We ran PBEsol on r²SCAN geometries on Au_Zr substitutional defect in amorphous Ni50Zr50 (averaged over sites) (remark: not checked against measurements; a learned potential made the glass; only 1 site gave a value; sites were chosen for an easy hop of the host's atom) and found that its binding energy to a neighboring Zr vacancy (positive = attractive) is -0.21 eV and its barrier to jump into a neighbouring Zr vacancy is 0.49 eV. When Al_Zr substitutional defect in amorphous Ru50Zr50 (averaged over sites) is calculated with PBEsol on r²SCAN geometries (remark: not checked against measurements; a learned potential made the glass; only 1 site gave a value; sites were chosen for an easy hop of the host's atom), the binding energy to a neighboring Zr vacancy (positive = attractive) is 0.04 eV and the barrier to jump into a neighbouring Zr vacancy is 0.32 eV. When Mo_Zr substitutional defect in amorphous Zr41Si11N48 (averaged over sites) is calculated with r²SCAN (remark: not checked against measurements; a learned potential made the glass; sites were chosen for an easy hop of the host's atom), the binding energy to a neighboring Zr vacancy (positive = attractive) is -0.07 eV, the barrier to jump into a neighbouring Zr vacancy is 1.76 eV and the ΔQ relative to Zr self-diffusion (ΔE_m − E_b, vacancy mechanism, E_b > 0 for attraction) is -0.37 eV.